compound & space group & system & functional & remark & result & measured \\
\hline
anatase O$_{2}$Ti & - & -1% uniaxial strain along [001] & PET-OMAD-S (machine-learned potential) & - & lowest optical phonon at the zone centre (negative if imaginary) 122.0 cm⁻¹ & - \\
BGaSb$_{2}$ & P3m1, No. 156 & - & DFT-r2SCAN & doubtful: it includes the strain energy of another functional's geometry & energy of formation 0.22 eV/atom & - \\
OsTe$_{2}$ & Pa$\bar{3}$, No. 205 & - & DFT-PBEsol & - & density 11.32 g/cm³; mean distance to the nearest neighbour 2.645 Å; lattice constant a 6.394 Å; mean distance from the Te site to its 4 nearest neighbours 2.694 Å & a = 6.382 Å (pyrite type) \\
InSc4N5 & I4/m & - & PET-OMat-S (machine-learned potential) & - & volume 11.8 Å³/atom & - \\
FeNi$_{2}$Pt & R$\bar{3}$m, No. 166 & - & EAM (force field) & - & shear modulus (Hill average) 51.85 GPa; Young's modulus (Hill average) 140.6 GPa; elastic constant C11 257.1 GPa; elastic constant C12 132.9 GPa; elastic constant C13 102.7 GPa; elastic constant C33 268.9 GPa & - \\
C$_{4}$GeSi$_{5}$ & Cm, No. 8 & +6.75% shear strain between [100] and [010] & DFT (LDA) & - & density of states within about 0.2 eV of the Fermi level 0.102 states/eV per atom; energy relative to the unstrained cell 15.04 meV/atom; shear stress 6.249 GPa & - \\
HfO$_{4}$Si & P$\bar{4}$2$_{1}$m, No. 113 & - & DFT-r2SCAN & - & lattice constant a 4.486 Å; lattice constant c 5.957 Å; density 7.495 g/cm³; mean distance to the nearest neighbour 1.831 Å; shortest distance from O to its first shell of neighbours 1.778 Å; longest distance from O to its first shell of neighbours 2.041 Å & HfO4Si (hafnon, zircon type, I41/amd): density 7 g/cm³ \\
BiS$_{6}$Sb$_{3}$ & - & 2D sheet, +0.8% biaxial strain in its plane & PW91 & - & ionization energy 5.81 eV & - \\
wurtzite GeSi & P6$_{3}$mc, No. 186 & -2.4% uniaxial strain along [11-20] & DFT-PBEsol & - & volume 20.9 Å³/atom & - \\
GaIn$_{3}$P$_{4}$ & P$\bar{4}$3m, No. 215 & -1% biaxial strain in the (001) plane & PW91 & - & mean electron mass 0.07 m_e & - \\
Cs$_{2}$N$_{2}$SZn$_{3}$ & P6/mmm, No. 191 & - & DFT-r2SCAN & - & calculated smallest direct gap 0.535 eV & - \\
O$_{9}$Pb$_{3}$Ti$_{2}$Zr & P4/mmm, No. 123 & - & MACE-MPA-0 (machine-learned potential) & - & lowest optical phonon at the zone centre (negative if imaginary) -211.4 cm⁻¹ & - \\
As$_{2}$Ni$_{6}$P & P$\bar{6}$, No. 174 & - & DFT-PBEsol & - & lattice constant a 5.946 Å; lattice constant c 3.441 Å; density 8.401 g/cm³; mean distance to the nearest neighbour 2.270 Å; shortest distance from Ni to its first shell of neighbours 2.189 Å; longest distance from Ni to its first shell of neighbours 2.882 Å & - \\
AuAg4 & Ccce & - & DFT-PBEsol & - & density of states within about 0.2 eV of the Fermi level 0.246 states/eV per atom & - \\
Fe9Pt2Pd & P4/mmm & - & DFT-r2SCAN & - & density of states within about 0.4 eV of the Fermi level 0.875 states/eV per atom; spin polarisation near the Fermi level -71.59 %; largest spin moment on one atom 3.073 μB & - \\
B$_{5}$GaN$_{4}$P$_{2}$ & P3m1, No. 156 & - & DFT (LDA) & - & density of states within about 0.4 eV of the Fermi level 0.182 states/eV per atom & - \\